Formula	Symmetry	lab value	Method	Result
KZnBi	P63/mmc	-	hybrid DFT (HSE06)	mass per unit volume 5.09 g/cm3; signed distance to the hull of all other phases (positive above) -77 meV atom⁻¹
K2CuF4	Cmce	K2CuF4 (tetragonal): density = 3.31 g/cm³ (298 K, X-ray density)	DFT (r2SCAN)	mass per unit volume 3.35 g/cm3; signed distance to the hull of all other phases (positive above) -6 meV atom⁻¹; E_coh per atom 3.86 eV per atom